First-principles data

crystal & case & theory & remark & total ionization cross section at an incident electron energy of 8 eV [Å²] & total ionization cross section at an incident electron energy of 10 eV [Å²] & total ionization cross section at an incident electron energy of 12 eV [Å²] & total ionization cross section at an incident electron energy of 15 eV [Å²] & total ionization cross section at an incident electron energy of 20 eV [Å²] & total ionization cross section at an incident electron energy of 30 eV [Å²] \\
\hline
gaseous Ti(NMe2)3 & name: tris(dimethylamido)titanium & binary-encounter-Bethe (BEB) theory on Hartree-Fock orbitals with an ωB97M-V threshold & not checked against measurements; Hartree-Fock's electronic state may differ from DFT's & 0.390 & 1.03 & 2.10 & 4.34 & 9.87 & 18.3 \\
gaseous GeH2(NMe3) & name: dihydrido(trimethylamine)germanium & binary-encounter-Bethe (BEB) theory on Hartree-Fock orbitals with an ωB97M-V threshold & not checked against measurements & 0.181 & 1.04 & 1.99 & 3.55 & 6.68 & 11.3 \\
gaseous Sn(acac) & name: (acetylacetonato)tin & binary-encounter-Bethe (BEB) theory on Hartree-Fock orbitals with an ωB97M-V threshold & not checked against measurements & 0.926 & 1.66 & 2.66 & 4.22 & 7.57 & 12.7 \\
gaseous HfCp2(NH2) & name: amidobis(cyclopentadienyl)hafnium & binary-encounter-Bethe (BEB) theory on Hartree-Fock orbitals with an ωB97M-V threshold & not checked against measurements; Hartree-Fock's electronic state may differ from DFT's & 0.875 & 2.01 & 4.06 & 6.93 & 12.8 & 21.3 \\
gaseous HfOF & name: fluorooxohafnium & binary-encounter-Bethe (BEB) theory on Hartree-Fock orbitals with an ωB97M-V threshold & not checked against measurements; Hartree-Fock's electronic state may differ from DFT's & 0.0223 & 0.395 & 0.722 & 1.50 & 2.80 & 4.62 \\
gaseous Ta(NEtMe)2 & name: bis(ethylmethylamido)tantalum & binary-encounter-Bethe (BEB) theory on Hartree-Fock orbitals with an ωB97M-V threshold & not checked against measurements; Hartree-Fock's electronic state may differ from DFT's & 0.879 & 2.07 & 3.48 & 5.89 & 11.2 & 19.0 \\
gaseous Ge(SH) & name: (sulfanyl)germanium & binary-encounter-Bethe (BEB) theory on Hartree-Fock orbitals with an ωB97M-V threshold & not checked against measurements & 0.160 & 0.633 & 1.54 & 2.98 & 5.01 & 7.24 \\
gaseous SnH2(NMe3) & name: dihydrido(trimethylamine)tin & binary-encounter-Bethe (BEB) theory on Hartree-Fock orbitals with an ωB97M-V threshold & not checked against measurements & 0.253 & 1.20 & 2.33 & 4.00 & 7.32 & 12.0 \\
gaseous Co(MeCp)(CO) & name: carbonyl(methylcyclopentadienyl)cobalt & binary-encounter-Bethe (BEB) theory on Hartree-Fock orbitals with an ωB97M-V threshold & not checked against measurements; Hartree-Fock's electronic state may differ from DFT's & 0.0637 & 0.577 & 1.40 & 2.63 & 5.84 & 11.2 \\
gaseous SnH2(NH2) & name: amidodihydridotin & binary-encounter-Bethe (BEB) theory on Hartree-Fock orbitals with an ωB97M-V threshold & not checked against measurements & 0.0352 & 0.389 & 0.815 & 1.95 & 3.74 & 6.03 \\
gaseous Al(iPr)Cl & name: chloro(isopropyl)aluminium & binary-encounter-Bethe (BEB) theory on Hartree-Fock orbitals with an ωB97M-V threshold & not checked against measurements & 0.117 & 0.511 & 0.998 & 2.54 & 5.98 & 10.6 \\
gaseous MnCp2 & name: bis(cyclopentadienyl)manganese & binary-encounter-Bethe (BEB) theory on Hartree-Fock orbitals with an ωB97M-V threshold & not checked against measurements; its ionization threshold is unsure; Hartree-Fock's electronic state may differ from DFT's; a ground state's spin is unsure & 0.535 & 1.50 & 2.96 & 5.21 & 10.1 & 17.6 \\